Nb₅Mo₄Al (space group P4/mmm) was studied in PET-OMat-S (machine-learned potential), where its shear modulus (Hill average) equals 57.33 GPa, its Young's modulus (Hill average) equals 156.1 GPa, its elastic constant C11 equals 298.5 GPa, its elastic constant C12 equals 134.8 GPa, its elastic constant C13 equals 139.5 GPa and its elastic constant C33 equals 271.6 GPa.